Q: What does HSE06 give for GeSbTe (Pnna, #52)?
A: The calculated monolayer band gap is 1.89 eV.

Task: estimate the HSE06 result for TlF (P4/nmm, #129).
Answer: calculated monolayer band gap 4.49 eV

Task: estimate the HSE06 result for CeLaO2I2 (P4mm, #99).
Answer: calculated monolayer band gap 3.61 eV

Q: What does HSE06 give for PtSe2 (P-3m1, #164)?
A: The calculated monolayer band gap is 1.93 eV.